DFT results

compound & symmetry & functional & ħω_p [eV] & rms band velocity at the Fermi level [×10⁵ m/s] & interconnect figure of merit ρλ [×10⁻¹⁶ Ω m²] & smallest intraband plasma frequency [eV] & largest principal plasma frequency [eV] & best-axis ρλ [×10⁻¹⁶ Ω m²] \\
\hline
NdPd2Si2 & I4/mmm & r2SCAN & 5.55 & 7.08 & 11.6 & 4.79 & 6.83 & 8.05 \\